Simulation summary

Q: What does r2SCAN give for cubic Ra2InNbO6 (Fm-3m, No. 225)?
A: The density is 8.48 g/cm³, the energy above competing phases is -72 meV/atom and the cohesive energy is 5.70 eV/atom.

Task: estimate the r2SCAN result for CsNa2SrPd6B2 (P6/mmm).
Answer: density 6.72 g/cm³, energy above competing phases 38 meV/atom, cohesive energy 3.81 eV/atom and states at Fermi level 0.22 per eV per atom

Task: estimate the r²SCAN+rVV10 result for Rb12Na5MoBi5Cl (Amm2).
Answer: density 3.69 g/cm³, energy above competing phases 232 meV/atom and cohesive energy 1.86 eV/atom

Q: What does r2SCAN give for Fe6Ga (R-3m)?
A: The density is 8.06 g/cm³, the energy above competing phases is 5 meV/atom, the cohesive energy is 4.48 eV/atom and the states at Fermi level is 0.44 per eV per atom.

Q: What does r2SCAN give for orthorhombic RbBaHf6N9 (Imm2, No. 44)?
A: The density is 8.54 g/cm³, the energy above competing phases is 44 meV/atom and the cohesive energy is 6.62 eV/atom.

Task: estimate the r2SCAN result for cubic NbPtSn (F-43m, No. 216).
Answer: density 10.93 g/cm³, energy above competing phases 160 meV/atom, cohesive energy 5.55 eV/atom and states at Fermi level 0.91 per eV per atom

Task: estimate the PBEsol result for HfPd2Ag2 (Cmcm).
Answer: density 12.38 g/cm³, energy above competing phases 42 meV/atom and states at Fermi level 0.45 per eV per atom

Q: What does r²SCAN+rVV10 give for tetragonal ScTiAsP (P4/nmm, No. 129)?
A: The density is 4.64 g/cm³, the energy above competing phases is 115 meV/atom, the cohesive energy is 5.29 eV/atom and the states at Fermi level is 0.45 per eV per atom.

Q: What does r2SCAN give for tetragonal TiNiPt2 (P4/mmm, No. 123)?
A: The density is 14.83 g/cm³, the energy above competing phases is -17 meV/atom, the cohesive energy is 6.00 eV/atom and the states at Fermi level is 0.15 per eV per atom.

Q: What does r²SCAN+rVV10 give for MgHgZn2Te4 (I-42m)?
A: The density is 5.81 g/cm³, the energy above competing phases is 18 meV/atom and the cohesive energy is 2.54 eV/atom.

Q: What does r2SCAN give for orthorhombic Sc2Ni4Al3 (Cmce, No. 64)?
A: The density is 5.22 g/cm³, the energy above competing phases is 53 meV/atom, the cohesive energy is 4.75 eV/atom and the states at Fermi level is 0.55 per eV per atom.

Task: estimate the r2SCAN result for triclinic Ba5Ta24SiO66 (P1, No. 1).
Answer: density 7.88 g/cm³ and cohesive energy 7.22 eV/atom

Q: What does r2SCAN give for orthorhombic Zr3Ru2OsB3 (Pmma, No. 51)?
A: The density is 9.69 g/cm³, the energy above competing phases is 45 meV/atom, the cohesive energy is 7.01 eV/atom and the states at Fermi level is 0.27 per eV per atom.

Task: estimate the r2SCAN result for Tc23Ni6Pd15 (Pm).
Answer: density 11.44 g/cm³, energy above competing phases 37 meV/atom, cohesive energy 5.37 eV/atom and states at Fermi level 0.78 per eV per atom

Q: What does r²SCAN+rVV10 give for trigonal Ba3SbTe (P3m1, No. 156) (spin polarisation off)?
A: The density is 4.09 g/cm³, the cohesive energy is 3.73 eV/atom and the states at Fermi level is 0.405 per eV per atom.

Task: estimate the r2SCAN result for Ti4Mo3Co (R-3m).
Answer: density 7.43 g/cm³, energy above competing phases 98 meV/atom, cohesive energy 5.14 eV/atom and states at Fermi level 1.12 per eV per atom

Task: estimate the r2SCAN result for rhombohedral ScSnTe2 (R-3m, No. 166).
Answer: density 5.75 g/cm³, energy above competing phases 282 meV/atom, cohesive energy 3.64 eV/atom and states at Fermi level 0.58 per eV per atom

When ScAlO3 (perovskite, Pnma) is measured, the density is 4.28 g/cm³.
Task: estimate the r2SCAN result for monoclinic scandium aluminate (C2/m, No. 12).
Answer: density 3.55 g/cm³, energy above competing phases 31 meV/atom and cohesive energy 6.77 eV/atom

Task: estimate the r2SCAN result for TbMg2 (P63/mmc).
Answer: density 4.42 g/cm³, energy above competing phases 5 meV/atom and states at Fermi level 0.97 per eV per atom

Task: estimate the r²SCAN+rVV10 result for tetragonal CsIn4As3Se2 (P4_2/mmc, No. 131).
Answer: density 5.39 g/cm³, energy above competing phases 22 meV/atom and cohesive energy 3.25 eV/atom

Task: estimate the r2SCAN result for monoclinic BeZrTa2N4 (P2/m, No. 10).
Answer: density 10.29 g/cm³, energy above competing phases 114 meV/atom, cohesive energy 6.92 eV/atom and states at Fermi level 0.07 per eV per atom

Q: What does r2SCAN give for tetragonal Ba3Ge4S (I4/mcm, No. 140)?
A: The density is 5.02 g/cm³, the energy above competing phases is -30 meV/atom and the cohesive energy is 4.18 eV/atom.

Task: estimate the r2SCAN result for trigonal CaPbMgTe3 (P3m1, No. 156).
Answer: density 5.80 g/cm³, energy above competing phases 51 meV/atom and cohesive energy 3.35 eV/atom

Q: What does r²SCAN+U give for FeTi2TaO8 (Pmma)?
A: The density is 5.30 g/cm³ and the energy above competing phases is 48 meV/atom.

Task: estimate the r2SCAN result for trigonal PbHf6Ta2Sb4S24 (P-31m, No. 162).
Answer: density 4.88 g/cm³, energy above competing phases 35 meV/atom and cohesive energy 4.89 eV/atom

Q: What does r2SCAN give for monoclinic Zn2Be2TeSe3 (Pc, No. 7)?
A: The density is 5.04 g/cm³, the energy above competing phases is 51 meV/atom and the cohesive energy is 3.32 eV/atom.

Task: estimate the r²SCAN+U result for triclinic Ca8AlV3O16 (P-1, No. 2).
Answer: density 3.82 g/cm³ and energy above competing phases 28 meV/atom

Q: What does r²SCAN+rVV10 give for tetragonal Mg2Cd3TeSe4 (I-4m2, No. 119)?
A: The density is 4.78 g/cm³, the energy above competing phases is 60 meV/atom and the cohesive energy is 3.02 eV/atom.

Q: What does r2SCAN give for monoclinic RbSi2P3 (C2/c, No. 15)?
A: The density is 2.76 g/cm³, the energy above competing phases is -84 meV/atom and the cohesive energy is 3.82 eV/atom.

Q: What does r2SCAN give for cubic CaPd3Ti4O12 (Im-3, No. 204)?
A: The density is 5.86 g/cm³, the energy above competing phases is 80 meV/atom and the cohesive energy is 5.82 eV/atom.

Q: What does r2SCAN give for cubic MoCr2 (Fd-3m, No. 227)?
A: The density is 8.57 g/cm³, the energy above competing phases is 305 meV/atom, the cohesive energy is 3.90 eV/atom and the states at Fermi level is 1.38 per eV per atom.

Q: What does r2SCAN give for rhombohedral SrSnF6 (R-3, No. 148)?
A: The density is 5.05 g/cm³ and the energy above competing phases is 15 meV/atom.